Relaxed structures from a DFT study of the reaction Si3H8* → SiH3SiHSiH3* + H* on Ni/Si-terminated NiSi(111) precovered with 8.6 CO per nm²

They can include metastable forms and reference structures, such as a clean host or a free molecule. Learned potentials proposed many of the starting structures, and made any amorphous part.

A slab (C10Ni42O10Si48), relaxed in rev-vdW-DF2 with the first 51 atoms held:
110
Lattice="12.2077 0 0 -3.6401 9.4845 0 0 0 27.5" pbc="T T F"
Si 10.925 0.632 6
Si 5.643 3.794 6
Si 0.36 6.955 6
Ni 10.224 2.833 6.214
Ni 4.942 5.995 6.214
Ni -0.341 9.156 6.214
Si 5.426 0.475 6.349
Si 0.144 3.637 6.349
Si 7.069 6.798 6.349
Si 1.746 1.488 6.425
Si 8.671 4.65 6.425
Si 3.389 7.811 6.425
Ni 3.874 2.291 6.56
Ni -1.409 5.453 6.56
Ni 5.516 8.614 6.56
Si 8.455 1.331 6.774
Si 3.172 4.492 6.774
Si -2.11 7.654 6.774
Ni 6.365 2.25 7.511
Ni 1.083 5.412 7.511
Ni 8.008 8.573 7.511
Ni -0.119 1.743 7.78
Ni 6.806 4.905 7.78
Ni 1.523 8.066 7.78
Si 9.998 2.662 8.517
Si 4.716 5.824 8.517
Si -0.567 8.985 8.517
Ni 2.372 1.702 8.731
Ni 9.297 4.863 8.731
Ni 4.015 8.025 8.731
Si 6.102 0.357 8.942
Si 4.499 2.505 8.866
Si 0.82 3.518 8.942
Si -0.783 5.667 8.866
Si 7.745 6.68 8.942
Si 6.142 8.828 8.866
Ni 8.229 1.16 9.077
Ni 2.947 4.321 9.077
Ni -2.336 7.483 9.077
Si 0.603 0.2 9.291
Si 7.528 3.361 9.291
Si 2.246 6.522 9.291
Ni 10.721 1.119 10.028
Ni 5.438 4.28 10.028
Ni 0.156 7.441 10.028
Ni 4.236 0.612 10.296
Ni -1.046 3.773 10.296
Ni 5.879 6.934 10.296
Si 2.147 1.531 11.033
Si 9.072 4.692 11.033
Si 3.789 7.854 11.033
Ni 8.358 6.875 11.183
Ni 6.701 0.589 11.285
Si 8.857 1.406 11.348
Ni 1.41 3.742 11.279
Si 5.202 2.415 11.403
Si 3.577 4.567 11.363
Si -1.713 7.679 11.398
Si 6.875 8.709 11.416
Si -0.121 5.538 11.506
Ni 7.305 3.197 11.607
Ni 2.009 6.318 11.595
Ni -3.244 9.483 11.619
Si 1.31 8.548 11.831
Si -0.31 2.236 11.858
Si 6.561 5.419 11.875
Ni 3.328 2.646 12.633
Ni 9.79 3.12 12.592
Ni 5.005 8.946 12.624
Ni -0.764 9.481 12.57
Ni 4.394 6.313 12.721
Ni -1.974 5.75 12.841
Si 8.22 6.621 13.498
Si 6.53 0.314 13.608
Si 1.187 3.519 13.696
Ni 5.899 2.548 13.776
Si 7.88 3.788 13.8
Ni 7.483 8.84 13.846
Si 0.992 0.441 13.887
Si 9.579 1.184 13.878
Si 4.281 4.315 13.92
Ni 0.472 5.74 13.883
Si 2.521 6.761 13.933
Si -1.035 7.527 13.892
Si 3.916 1.234 14.247
Ni -0.569 2.123 14.227
Ni 6.28 5.435 14.304
Si 5.489 7.593 14.306
Ni 1.086 8.537 14.257
C 8.122 0.161 14.55
C 2.831 3.271 14.562
Si 10.064 4.295 14.678
C -1.95 8.626 15.251
O 3.132 2.187 15.445
C 6.246 2.364 15.512
O 4.715 8.598 15.481
C 0.304 5.468 15.648
C 7.463 8.66 15.624
C 3.016 6.353 15.727
C -0.463 2.219 16.016
C 1.128 8.638 16.048
C 6.428 5.444 16.085
O -1.908 8.619 16.448
O 6.417 2.215 16.642
O 0.343 5.351 16.795
O 3.307 6.157 16.821
O 7.489 8.543 16.769
O -0.317 2.241 17.153
O 6.57 5.44 17.224
O 1.244 8.718 17.187
